DFT results

Ac2CuO4 (I4/mmm); r2SCAN meta-GGA; bulk elastic modulus: 139 GPa
Co5Au2Al6 (R-3m); r2SCAN meta-GGA; bulk elastic modulus: 159 GPa
BaLaScRuSiO3 (P4/nmm); DFT (PBEsol); bulk elastic modulus: 124 GPa
V2W4O17 (C2/m); r2SCAN meta-GGA; bulk elastic modulus: 51 GPa